When an inhibitor layer of acetic acid (bound by AcOH + OH* → C2H3O2* + H2O) on amorphous Al2O3 with 7.2 OH/nm² (1.11 nm² cell) is calculated with r2SCAN+rVV10 (remark: this method missed its lab check on layers' densities and losses; one patch of a glass that a learned potential made; the full layer is unfavourable at 200 °C and 100 Pa; the slab has a lower form), the number of molecules per unit area at saturation (until sites run out or further molecules gain over 1.1 eV less than the first) is 5.4 molecules per nm².
When an inhibitor layer of pinacolborane (bound by HBpin → BC6H12O2* + ½ H2) on bare Mo(110) (1.54 nm² cell) is calculated with rev-vdW-DF2//r2SCAN+rVV10 (remark: r2SCAN+rVV10 missed its lab check on layers' densities and losses; this form may be reached only by further steps), the number of molecules per unit area at saturation (until sites run out or further molecules gain over 1.8 eV less than the first) is 2.6 molecules per nm².
We ran HSE06-D3(BJ)//r2SCAN+rVV10 on an inhibitor layer of methanethiol (bound by MeSH + NH2* → CH3S* + NH3) on a-Si3N4 slab terminated by NH2 (4.3 nm⁻²) and NH (4.3 nm⁻²) (1.16 nm² cell) (remark: r2SCAN+rVV10 missed its lab check on layers' densities and losses; one patch of a glass that a learned potential made; the slab has a lower form; this layer may not form) and found that its number of molecules per unit area at saturation (until sites run out or further molecules gain over 0.5 eV less than the first) is 3.4 molecules per nm².
When an inhibitor layer of butylamine (bound by BuNH2 + OH* → C4H10N* + H2O) on SiOCH model surface of methylated a-SiO2 (2.8 Si-CH3/nm², 1.4 OH/nm²) (1.45 nm² cell) is calculated with HSE06-D3(BJ)//r2SCAN+rVV10 (remark: r2SCAN+rVV10 missed its lab check on layers' densities and losses; another form might fill its gaps; one patch of a glass that a learned potential made; the slab may have a lower form; this layer may not form), the number of molecules per unit area at saturation (until sites run out or further molecules gain over 0.6 eV less than the first) is 0.7 molecules per nm².
When an inhibitor layer of butanal (bound by butanal → C4H7O* + ½ H2) on TiN (100), bare (1.78 nm² cell) is calculated with optB88-vdW//r2SCAN+rVV10 (remark: r2SCAN+rVV10 missed its lab check on layers' densities and losses), the number of molecules per unit area at saturation (until sites run out or further molecules gain over 0.7 eV less than the first) is 5.6 molecules per nm².
We ran rev-vdW-DF2//r2SCAN+rVV10 on an inhibitor layer of ethanol (bound by EtOH + OH* → C2H5O* + H2O) on amorphous TiO2 with 4.1 OH/nm² (1.46 nm² cell) (remark: r2SCAN+rVV10 missed its lab check on layers' densities and losses; one patch of a glass that a learned potential made; sensitive to the site) and found that its number of molecules per unit area at saturation (until sites run out or further molecules gain over 0.6 eV less than the first) is 4.1 molecules per nm².
When an inhibitor layer of (dimethylamino)trimethylsilane (bound by SiMe3(NMe2) → SiC3H9* + C2H6N*) on tungsten (110) surface with an ordered (2×1) oxygen adlayer in three-fold hollows at half-monolayer coverage (1.70 nm² cell) is calculated with rev-vdW-DF2//r2SCAN+rVV10 (remark: r2SCAN+rVV10 missed its lab check on layers' densities and losses; sensitive to the site), the number of molecules per unit area at saturation (until sites run out or further molecules gain over 0.8 eV less than the first) is 1.2 molecules per nm².
When an inhibitor layer of (dimethylamino)trimethylsilane (bound by SiMe3(NMe2) → SiC3H9* + C2H6N*) on Ru(0001) with a (2×2) overlayer of 0.25 ML O in hcp hollow sites (1.76 nm² cell) is calculated with optB88-vdW//r2SCAN+rVV10 (remark: r2SCAN+rVV10 missed its lab check on layers' densities and losses), the number of molecules per unit area at saturation (until sites run out or further molecules gain over 0.7 eV less than the first) is 1.1 molecules per nm².
When an inhibitor layer of trichloro(propyl)silane (bound by Si(nPr)Cl3 → SiC3H7Cl2* + Cl*) on clean copper (111) surface (1.48 nm² cell) is calculated with optB88-vdW//r2SCAN+rVV10 (remark: r2SCAN+rVV10 missed its lab check on layers' densities and losses), the number of molecules per unit area at saturation (until sites run out or further molecules gain over 0.5 eV less than the first) is 2.0 molecules per nm².
When an inhibitor layer of butanal (bound by butanal → C4H8O*) on model native oxide of Mo: a-MoO3, 4.1 OH nm⁻² (1.46 nm² cell) is calculated with optB88-vdW//r2SCAN+rVV10 (remark: r2SCAN+rVV10 missed its lab check on layers' densities and losses; one patch of a glass that a learned potential made; some protons have moved; this layer may not form), the number of molecules per unit area at saturation (until sites run out or further molecules gain over 0.5 eV less than the first) is 4.8 molecules per nm².
We ran ωB97M-V//r2SCAN+rVV10 on an inhibitor layer of pyridine (bound by pyridine → pyridine*) on amorphous HfO2 with 6.7 OH/nm² (1.19 nm² cell) (remark: r2SCAN+rVV10 missed its lab check on layers' densities and losses; one more molecule would fit; one patch of a glass that a learned potential made; this layer may not form) and found that its number of molecules per unit area at saturation (until sites run out or further molecules gain over 0.5 eV less than the first) is 0.8 molecules per nm².
When an inhibitor layer of bis(dimethylamino)dimethylsilane (bound by SiMe2(NMe2)2 + H* → SiC4H12N* + C2H7N) on amorphous Ta2O5 with 4.7 OH/nm² (1.27 nm² cell) is calculated with rev-vdW-DF2//r2SCAN+rVV10 (remark: r2SCAN+rVV10 missed its lab check on layers' densities and losses; one patch of a glass that a learned potential made; the slab has a lower form), the number of molecules per unit area at saturation (until sites run out or further molecules gain over 1.0 eV less than the first) is 3.1 molecules per nm².
When an inhibitor layer of (dimethylamino)trimethylsilane (bound by SiMe3(NMe2) + H* → SiC3H9* + C2H7N) on Si(100)-(2×1) surface with one OH and one H per dimer and all OH groups aligned on one side of the row (1.18 nm² cell) is calculated with rev-vdW-DF2//r2SCAN+rVV10 (remark: r2SCAN+rVV10 missed its lab check on layers' densities and losses), the number of molecules per unit area at saturation (until sites run out or further molecules gain over 0.5 eV less than the first) is 3.4 molecules per nm².
When an inhibitor layer of aniline (bound by aniline + OH* → C6H6N* + H2O) on hydroxylated monoclinic ZrO2(-111), with 4.5 bridging OH per nm² (1.33 nm² cell) is calculated with r2SCAN+rVV10 (remark: this method missed its lab check on layers' densities and losses), the number of molecules per unit area at saturation (until sites run out or further molecules gain over 0.5 eV less than the first) is 2.3 molecules per nm².